hybrid DFT (HSE06) run on HfRe2N6 (C2/c, monoclinic) finished: computed band gap = 1.86 eV